Calculated properties

| Compound | Space group | Method | Result |
|---|---|---|---|
| LiInGa2F8 (lithium indium gallium fluoride) | #147 | r²SCAN with spin–orbit coupling | valence spin splitting 0.00 meV; valence spin splitting coefficient α 0.00 eV Å; conduction spin splitting 0.00 meV; conduction spin splitting coefficient α 0.00 eV Å |
| Bi4O5I2 | #4 | DFT-r2SCAN | electrons per atom (filled shells, Bi 6s) 1.8; band centre from the valence band top (filled shells, Bi 6s) -8.56 eV; electrons per atom (filled shells, Bi 6p) 1.5; band centre from the valence band top (filled shells, Bi 6p) -3.56 eV; electrons per atom (filled shells, O 2p) 5.0; band centre from the valence band top (filled shells, O 2p) -2.78 eV |
| Rb2TlLaCl6 (rubidium thallium lanthanum chloride) | #14 | r²SCAN+rVV10 | mean Bader basin volume (Rb) 28.8 Å³; mean Bader basin volume (Tl) 32.1 Å³; mean Bader basin volume (La) 20.6 Å³; mean Bader basin volume (Cl) 37.1 Å³ |
| Pd4BiAs2 | P42/mnm | DFT-r2SCAN | theoretical band gap 0.00 eV |
| Sr2Ag2Al3 intermetallic | #12 | DFT-r2SCAN | colour CIELAB (L*) 79; colour CIELAB (a*) 3; colour CIELAB (b*) 2; colour CIELAB (C*) 3 |
| BiMnIn2Se6 (bismuth manganese indium selenide) | #15 | r²SCAN+rVV10 | magnetisation 0.17 T; spin polarisation at Fermi level 100 % |
| La4AlSn8 intermetallic | #25 | DFT-r2SCAN | states at the Fermi level 0.34 per eV per atom |
| YScCo2Al | Imm2 | DFT-r2SCAN | states at the Fermi level 0.77 per eV per atom |
| Y4Si2C | C2/m | DFT-r2SCAN | resistivity times mean free path along worst axis 74.9 ×10⁻¹⁶ Ω m²; spin polarisation of current 62 % |
| Rb2Na4Co2O5 | P42/mnm | r²SCAN+U | field gradient Vzz (Rb) -4.88 ×10²¹ V/m²; field gradient's asymmetry (Rb) 0.53; quadrupole coupling size (Rb) 15.7 MHz; highest NQR line (Rb) 8.23 MHz; field gradient Vzz (Co) 4.12 ×10²¹ V/m²; field gradient's asymmetry (Co) 0.67 |
| SrCoRuAs2 | I-4m2 | DFT-r2SCAN | wavelength (dip in reflectance) 410 nm; reflectance (dip in reflectance) 33 % |
| RbGaUCl6 (rubidium gallium uranium chloride) | #163 | r²SCAN+U | field gradient Vzz (Rb) 0.50 ×10²¹ V/m²; field gradient's asymmetry (Rb) 0.00; quadrupole coupling size (Rb) 1.63 MHz; highest NQR line (Rb) 0.813 MHz; field gradient Vzz (Ga) 0.69 ×10²¹ V/m²; field gradient's asymmetry (Ga) 0.00 |